Calculated properties

Formula  Space group  System  Functional  Result
rock salt TiN  -  uniaxial strain ∥ [111]: +0.5%  MEAM (force field)  strain energy 0.287 meV/atom; uniaxial stress (+ tensile, − compressive) 1.937 GPa
Ga₂SeS  P-6m2  (0001)-plane biaxial strain: -1.5%, cell clamped out of plane  PBE+D3(BJ)  strain energy 4.782 meV/atom; half-trace of the in-plane stress tensor (compression negative) -2.077 GPa
γ-TaNO  -  uniaxial strain ∥ [001]: +0.8%  PBEsol  strain energy 0.717 meV/atom; uniaxial stress (+ tensile, − compressive) 2.265 GPa
ScCu₂InO₄  P-3m1  -1% biaxial strain parallel to (0001)  PBE  strain energy 1.672 meV/atom; half-trace of the in-plane stress tensor (compression negative) -1.982 GPa
Pb2SSe  -  sheet, +2% biaxial strain in its plane  LDA  strain energy 9.286 meV/atom; average in-plane stress (tensile positive) 1.634 N/m
In3PAsSb  P3m1  +3% shear strain between [1-100] and [0001]  PBEsol  strain energy 1.761 meV/atom; shear stress 0.646 GPa
Si₂CGe  P3m1  +3% biaxial strain parallel to (0001)  PET-OMAD-S (machine-learned potential)  strain energy 11.92 meV/atom; half-trace of the in-plane stress tensor (compression negative) 4.469 GPa
SiO₂  Cc  strained +2.4% in shear between [100] and [010]  PET-OMat-S (machine-learned potential)  strain energy 0.798 meV/atom; shear stress 0.602 GPa
LuAuGe  P6₃mc  +1% uniaxial deformation along [0001], cell otherwise fixed  PBEsol  strain energy 1.062 meV/atom; uniaxial stress (+ tensile, − compressive) 1.631 GPa
Tl₂AgTiF₆  Fm-3m  (001)-plane biaxial strain: +1.5%, cell clamped out of plane  PBE  strain energy -0.237 meV/atom; half-trace of the in-plane stress tensor (compression negative) 0.617 GPa
Sc₅In₂N₇  C2/m  -1.5% biaxial strain parallel to (001)  PET-OMat-S (machine-learned potential)  strain energy 6.987 meV/atom; half-trace of the in-plane stress tensor (compression negative) -6.359 GPa
Sr₃ZrSn₂O₉  Cmmm  -2% biaxial strain parallel to (010)  rigid-ion Morse (force field)  strain energy 11.56 meV/atom; half-trace of the in-plane stress tensor (compression negative) -6.945 GPa
PtPd₄  R-3m  uniaxial strain ∥ [0001]: +1%  PET-OMat-S (machine-learned potential)  strain energy 0.802 meV/atom; uniaxial stress (+ tensile, − compressive) 1.715 GPa
HgZn₅Te₆  Cm  -1% biaxial strain parallel to (100)  PET-MAD-S 1.6+D3(BJ) (machine-learned potential)  strain energy 1.894 meV/atom; half-trace of the in-plane stress tensor (compression negative) -1.025 GPa
HfSi₅N₈  I-4  uniaxial strain ∥ [001]: -1.6%  GFN1-xTB (tight binding)  strain energy 1.181 meV/atom; uniaxial stress (+ tensile, − compressive) -2.104 GPa
Pb3Hg2Te5  C2/m  +1.2% biaxial strain in the (100) plane  MACE-MPA-0 (machine-learned potential)  strain energy 1.568 meV/atom; half-trace of the in-plane stress tensor (compression negative) 0.622 GPa
Li₇SbO₆  R3  strained +3.6% in shear between [1-100] and [11-20]  PBEsol  strain energy 1.882 meV/atom; shear stress 1.819 GPa
In₃Ga₅N₈  Pm  +1% biaxial strain parallel to (001)  MACE-MPA-0 (machine-learned potential)  strain energy 2.122 meV/atom; half-trace of the in-plane stress tensor (compression negative) 2.556 GPa
BaSrO₂  R-3m  -1.2% biaxial strain parallel to (11-20)  PBEsol  strain energy 2.882 meV/atom; half-trace of the in-plane stress tensor (compression negative) -1.972 GPa
ZrTiO4  Cmmm  +1% biaxial strain in the (001) plane  PET-OMAD-S (machine-learned potential)  strain energy 2.347 meV/atom; half-trace of the in-plane stress tensor (compression negative) 3.249 GPa
In₃GaSe₃S  -  atomically thin sheet, in-plane εxx = εyy = +1.5%  r2SCAN  strain energy 3.702 meV/atom; average in-plane stress (tensile positive) 1.146 N/m
InGaSeTe  P-3m1  +2% biaxial strain in the (0001) plane, other dimensions held  r2SCAN+rVV10  strain energy 6.123 meV/atom; half-trace of the in-plane stress tensor (compression negative) 1.649 GPa
BaPb2As2O8  P1  -1% biaxial strain in the (010) plane  SevenNet-l3i5 (machine-learned potential)  strain energy 0.890 meV/atom; half-trace of the in-plane stress tensor (compression negative) -0.884 GPa
Föppl-structure LiO  -  -0.75% biaxial strain parallel to (0001)  PET-OMat-S (machine-learned potential)  strain energy 0.660 meV/atom; half-trace of the in-plane stress tensor (compression negative) -1.746 GPa